Computed values

At the DFT (PBEsol) level, Cd₃Y₂O₆ (space group R3m) (on the lattice of Mg3Y2O6) shows a hole effective mass (harmonic mean over directions) of 0.781 m_e.

At the r2SCAN meta-GGA level, NaBrF₂ (space group R3̄m) (at 10 GPa) (remark: doubtful) shows a hole effective mass (harmonic mean over directions) of 0.876 m_e.

According to DFT (PBEsol), B₇NP₆ (space group I4̄m2) (-1.5% biaxial strain in the (001) plane) has a hole effective mass (harmonic mean over directions) of 0.304 m_e, a strain energy of 6.453 meV atom⁻¹ and a direction-averaged in-plane stress σ_ip (positive for tension) of -6.455 GPa.

According to rev-vdW-DF2, N (space group P1̄) (+0.75% uniaxial strain along [010]) (remark: doubtful) has a hole effective mass (harmonic mean over directions) of 5.072 m_e.

According to DFT (PBEsol), MgMoN₂ (space group P6₃/mmc) (+1% uniaxial strain along [11-20]) has a hole effective mass (harmonic mean over directions) of 0.406 m_e, a strain energy of 1.349 meV atom⁻¹ and a stress along the uniaxial loading direction (positive for tension) of 4.909 GPa.

At the DFT (PBEsol) level, Au₂HgSiSe₄ (space group Pmn2₁) (remark: doubtful) shows a hole effective mass (harmonic mean over directions) of 0.646 m_e.

At the DFT (PBEsol) level, Fr₄NaAg₃S₄ (space group C2/m) (at 2 GPa) shows a hole effective mass (harmonic mean over directions) of 0.986 m_e.

According to LAK, a 2D slab of ScSb₃Se₄Te₂ has a hole effective mass (harmonic mean over directions) of 0.637 m_e.

According to r2SCAN meta-GGA, PtSeO₄ (space group Cmcm) (at 5 GPa) has a hole effective mass (harmonic mean over directions) of 2.129 m_e.

According to rVV10, C₃H₄I₂O₂ (space group P2₁/c) has a hole effective mass (harmonic mean over directions) of 1.946 m_e.

At the r2SCAN meta-GGA level, Ba₃ZnO₄ (space group Amm2) (remark: doubtful: two programs disagree under PBEsol) shows a hole effective mass (harmonic mean over directions) of 2.018 m_e.

At the r2SCAN meta-GGA level, Cd₄Mg₆TeS₃Se₆ (space group Pm) shows a hole effective mass (harmonic mean over directions) of 0.628 m_e.

According to AK13, Nb₂O₅ (space group P1̄) (at 12 GPa) has a hole effective mass (harmonic mean over directions) of 1.278 m_e.

According to rVV10, C4H8N2S4 (space group C2/m) has a hole effective mass (harmonic mean over directions) of 0.959 m_e.

At the DFT (PBEsol) level, hexagonal perovskite BaNiO₃ shows a hole effective mass (harmonic mean over directions) of 2.002 m_e.

According to DFT-LDA, HfW₂S₈ (space group P3̄m1) has a hole effective mass (harmonic mean over directions) of 0.594 m_e.

According to optPBE-vdW, AgBiTe2 (space group R3m) has a hole effective mass (harmonic mean over directions) of 0.269 m_e.

At the EV93 level, Cd₃STe₂ (space group Imm2) shows a hole effective mass (harmonic mean over directions) of 0.284 m_e.

At the PBEsol+D3 level, K2NiF4-type Ca₂GeO₄ (+1.5% biaxial strain in the (100) plane) shows a hole effective mass (harmonic mean over directions) of 1.248 m_e.

According to DFT-LDA, C₆H₁₄As₄O₄Te₂ (space group P1̄) has a hole effective mass (harmonic mean over directions) of 1.772 m_e.

According to rev-vdW-DF2, PdO₂F₂ (space group P1̄) (+2.4% biaxial strain in the (100) plane) (remark: doubtful) has a hole effective mass (harmonic mean over directions) of 3.147 m_e.

At the HSE06 hybrid DFT level, rhombohedral perovskite LaAlO₃ (remark: doubtful) shows a hole effective mass (harmonic mean over directions) of 1.566 m_e.

According to rev-vdW-DF2, PdS₆Br₂ (space group P1̄) (+1% uniaxial strain along [001], other dimensions held) has a hole effective mass (harmonic mean over directions) of 1.248 m_e, a strain energy of 0.179 meV atom⁻¹ and a stress along the uniaxial loading direction (positive for tension) of 0.394 GPa.

According to DFT (PBEsol), KAlO2 (space group Pbca) (+0.8% biaxial strain in the (001) plane) (remark: doubtful) has a hole effective mass (harmonic mean over directions) of 4.230 m_e.